Computed values

N replacing O in the Mo(110) / a-Al2O3 / Mo(110) stack with 6.2 O atoms per nm² in excess, 9.0 Å from the electrode's outer plane at interface 1, in the amorphous Al2O3, at a site bonded to 3 Al, 8.9×10¹³ per cm² by LAK (remark: one site in one model; a lone defect's would differ; not checked against measurements) → E_f at the electrode's E_F (N2 and O2 molecule references) 3.96 eV
Nb_Hf in a stack of (010)-oriented m-HfO2 between (001)-oriented TiN electrodes with an O excess of 3.7 nm⁻², 2.9 Å from the electrode's outer plane at interface 1, at a site bonded to 6 O, 9.4×10¹³ per cm² by HSE06 hybrid DFT (remark: one site in one model; a hybrid's energy for a metal is a doubtful reference; not checked against measurements) → formation energy at the electrode's Fermi level (against bcc Nb and hcp Hf) 2.87 eV